DFT results

At the B3LYP-D4/C-PCM level, the aqueous hydrolysis of the silicon model compound SiF3-SiH2F at the Si-Si bond (3 further explicit waters, in pure water, associative path) (remark: this method missed its lab check) shows a Gibbs energy rise at 25 °C (between the two points that set ωB97M-V's barrier) of 86.8 kJ/mol.
At the r2SCAN+rVV10 level, 2H-MoS2 (P63/mmc) with Se on 1% of the S sites (3.7×10²⁰ cm⁻³) (bulk layered crystal, periodic array of neutral dopants, at the undoped r2SCAN+rVV10 lattice) (remark: not checked against measurements) shows a mean linear lattice strain if the cell were freed of 0.054 %, a lattice strain along c if the cell were freed of 0.086 %, a lattice strain perpendicular to c if the cell were freed of 0.038 %, a linear lattice strain per dopant density of 1.47 Å³ and a computed change in the band gap from the dopants' lattice strain alone of 0.004 eV.
At the hybrid DFT (HSE06) level, an O vacancy holding one H (charge 0; as H on metal; the missing O was bonded to 2 In, 1 Ga and 1 Zn; nearest metals Ga at 1.8 Å, Zn at 2.0 Å, In at 2.3 Å, In at 3.6 Å and In at 3.7 Å) in a-InGaZnO4 (cooling rate 270 K/ps) (remark: not checked against measurements; a learned potential made the glass) shows an energy relative to the mean of the two neighbouring charge states (positive if this form is never stable) of 1.07 eV.
According to PBEsol ΔSCF on r2SCAN+rVV10 geometries, a Cl atom (in Cl3Si; bonded to Si; one of 3 alike) of the adsorbed product of the step O-H* + SiCl4 → O-SiCl3* + HCl on OH- and H-passivated Ge(100)-2×1 (one of each per dimer, OH lining one side of the row and H the other) (coverage 0.78 per nm²) (remark: its lab check passed, but had no case like this; the product may have lower forms) has a core-level Cl 2p3/2 binding energy (from the vacuum level of the adsorbate-free surface, calibrated to one measured line) of 204.99 eV.
According to rev-vdW-DF2, an ordered monolayer of the amine C18H39N (R-NH2 → RNH2*, R = octadecyl) on clean Pt(111) (4.28 molecules per nm², 2 per cell) (remark: this kind of calculation missed its lab check) has a monolayer thickness (from the uncoated surface's top atom to the molecules', not counting H) of 19.6 Å.
According to PBEsol at r2SCAN's lattice, the O_i–Y_La pair in hexagonal La2O3 (#164) (charge 0, at a 6-fold site of O, C1 symmetry, local vibrational mode: the only one, mainly a stretch of O-O) (remark: its lab check passed, but had no case like this) has a harmonic wavenumber of 898 cm-1.
According to ωB97M-V//ωB97X-D3(BJ), gaseous Mo(SiH3)CpCl2 has a ground-state spin multiplicity of 3.
At the DFT (r2SCAN) level, an extra N atom in amorphous TaC (mean over cells, without zero-point energy) (remark: not checked against measurements; the glass itself settled at a site, which makes this unsure; a cell of the glass isn't fully settled; the settled glass's own saddles weren't calculated, which makes the barrier unsure; a most stable site has a host atom moved to another place, and a lower one may have been missed; the chain of hops may not join up in DFT; a site's energy may be too low, if the glass itself settled; an unconverged hop may be higher; for H in metallic glasses such barriers are mostly above the measured ones; a learned potential made the glass) shows an activation energy of diffusion of 3.82 eV.
At the DFT-PBEsol level, the band of the antisymmetric Ge-H stretch of GeH3 bonded to Sn (2 modes per cell) at the reacting site after the step Ge2H6(g) → GeH3* + GeH3* (at the two atoms of one dimer (bare Si and bare Sn)) on otherwise H-terminated Si(001)-2×1 (2.4 nm² cell) (remark: not checked against measurements; the product may have lower forms; rough, from few k-points) shows an infrared intensity (per cell, summed over both in-plane directions) of 210 km/mol.
According to r2SCAN+rVV10//rev-vdW-DF2, the loss of one H atom from adsorbed CH3OH to the Mo(321) surface, leaving CH2OH* and H*, at a CO precoverage of 9.0 per nm² (1.11 nm² cell) (remark: the same calculation in rev-vdW-DF2 missed its lab check on clean surfaces' barriers; the layer rearranges into a higher form than its reference, and a lower one may exist; the layer has a lower arrangement that the search missed; the search may have missed a lower arrangement of the layer) has a reverse activation barrier from the separately adsorbed products of 1.06 eV.
At the DFT-PBEsol level, the band of the Si-O stretch of OH bonded to Si (mixed with the motion of the slab's own bonds; bend of OH bonded to Si; the higher in wavenumber of 2 such; 6 modes per cell) at the reacting site after the step O-H* + MoOCl4 → O-MoOCl3* + HCl on α-cristobalite SiO2(101) slab bearing 4.9 single silanols (≡Si-OH) per square nanometer of surface (1.6 nm² cell) (remark: not checked against measurements; the product may have lower forms) shows an infrared intensity (per cell, field normal to the surface) of 570 km/mol.
According to DFT (r2SCAN), an In atom (bonded to 6 O; 3.09 Å from the defect) at an O vacancy (charge +2; the missing O was bonded to 2 Ga and 1 Zn; nearest metals Ga at 1.8 Å, Zn at 1.9 Å, Ga at 2.7 Å, In at 3.1 Å and Zn at 3.1 Å) in amorphous In-Ga-Zn oxide (In:Ga:Zn = 1:3:6) (remark: not checked against measurements; a learned potential made the glass; without the cell's charged background, about 0.2 eV higher per unit of positive charge; with the core hole its sign may differ) has an initial-state In 1s binding-energy shift (relative to its element's mean in the defect-free film) of -0.06 eV and an initial-state In 1s binding-energy shift (relative to the same atom without the defect) of -0.23 eV.
At the RPBE-D3//r2SCAN+rVV10 level, acetic acid adsorbed on chlorinated α-Al2O3(0001), with 5.1 terminal Cl and 5.1 bridging OH per nm² (coverage 0.73 per nm², intact) (remark: not checked against measurements) shows an adsorption energy (negative if bound) of -0.76 eV.
At the HSE06 on r2SCAN geometries level, an O atom (bonded to 3 In and 1 Ga; 3.84 Å from the defect) at interstitial H (charge -1; as H on metal; nearest metals Zn at 1.9 Å, In at 1.9 Å, In at 2.1 Å, In at 3.1 Å and In at 3.2 Å) in amorphous In-Ga-Zn-O (In:Ga:Zn = 3:1:1) (remark: such values missed their lab check; a learned potential made the glass; usually not the lowest form at this charge; includes a lasting rearrangement of the glass) shows a quadrupole coupling C_Q of ¹⁷O of 2.77 MHz.
According to HISS, oxygen vacancy near the a-Al2O3/a-SiO2 interface (0.5 Å into the amorphous SiO2 from interface 1) (remark: one site in one model; a lower state of another sort isn't counted; the same calculation in HSE06 missed its lab check) has a transition level above valence band of amorphous Al2O3 (+2/0) of 2.76 eV.
At the hybrid DFT (HSE06) level, the Zn_Ga–Ge_Ga pair in beta-Ga2O3 (#12) (charge +1, spin 1/2, on the Ga site with 4 O at a mean 1.84 Å and the Ga site with 4 O at a mean 1.84 Å, about C1 symmetry, nucleus: Ga with 6 O at 1.93 to 2.07 Å, 2.03 Å from the atom with the most spin) (remark: the isotropic part lacks core polarization) shows an isotropic ⁶⁹Ga hyperfine coupling a of -48.6 MHz and an axial ⁶⁹Ga hyperfine coupling b (A∥ = a + 2b) of -0.15 MHz.